{"formula": "RbHgAuSe2", "sg": "P2/c", "xc": "HSE06", "theoretical bandgap energy [eV]": 1.94}